Calculated properties

r2SCAN predicts that ScMg3Zr3 (space group #176) has a CIE L* of 81, an a* (CIELAB colour) of 1, a b* value of -1 and a CIELAB chroma of 2. r2SCAN predicts that SrNiZn2 (space group #63) has a CIE L* of 81, an a* (CIELAB colour) of -1, a b* value of 6 and a CIELAB chroma of 6. r2SCAN gives SrAu2Zn (space group #166) a CIE L* of 85, an a* (CIELAB colour) of 1, a b* value of 5 and a CIELAB chroma of 6. r2SCAN predicts that Sc5N4 (space group R-3m) has a CIE L* of 48, an a* (CIELAB colour) of 19, a b* value of -1 and a CIELAB chroma of 19. r2SCAN predicts that LaMgAg4Al2 (space group #166) has a CIE L* of 79, an a* (CIELAB colour) of -1, a b* value of 8 and a CIELAB chroma of 8. r2SCAN gives Zr4AgZn5 (space group #123) a CIE L* of 80, an a* (CIELAB colour) of -2, a b* value of 4 and a CIELAB chroma of 4. r2SCAN gives BiPdSe (space group #156) a CIE L* of 86, an a* (CIELAB colour) of -4, a b* value of 4 and a CIELAB chroma of 5. r2SCAN gives Ca2HfPt4Si3 (space group #115) a CIE L* of 71, an a* (CIELAB colour) of 5, a b* value of 0.00 and a CIELAB chroma of 5. r2SCAN gives RuAl5 (space group P-62m) a CIE L* of 82, an a* (CIELAB colour) of -1, a b* value of -2 and a CIELAB chroma of 3. r2SCAN gives ScHf3Ir12 (space group #123) a CIE L* of 78, an a* (CIELAB colour) of 1, a b* value of 8 and a CIELAB chroma of 8. r2SCAN gives Y2PdAg3 (space group #25) a CIE L* of 82, an a* (CIELAB colour) of 2, a b* value of 17 and a CIELAB chroma of 17. r2SCAN predicts that Nb4ZnC2As (space group #187) has a CIE L* of 76, an a* (CIELAB colour) of 2, a b* value of 1 and a CIELAB chroma of 2.